DFT results

crystal, case, functional, remark, result
an isolated pair of neutral Mn and Ru atoms, "lowest electronic state found, relative to the separate atoms", scalar-relativistic LDA, not checked against measurements, interaction energy (0.6 Å apart) 977.6 eV; interaction energy (0.7 Å apart) 526.6 eV; interaction energy (0.8 Å apart) 292.1 eV; interaction energy (0.9 Å apart) 167.1 eV; interaction energy (1 Å apart) 96.52 eV; interaction energy (1.1 Å apart) 54.80 eV
L12 Al3Sc(111) / one sheet of graphene / L12 Al3Sc(111) junction, "listed from the bottom up, matched at 3:16:3 surface cells, strained by up to 0.9%, each crystal's close-packed rows turned from the last one's by 30° then 30°, the two leads aligned, taking the sheet's zigzag rows", r2SCAN + Landauer transport, this method missed its lab check on sharp joins of pure metals; an idealized interface, specific resistance 30.2 fΩ m²; mean electron reflection probability 94.3 %; Landauer conductance per area 0.03127 ×10¹⁵ S/m²